Calculated properties

Calculations on Rh3Cu7 (space group #8) with PBEsol yield an average Rh-site bond length (12 nearest neighbors) of 2.607 Å.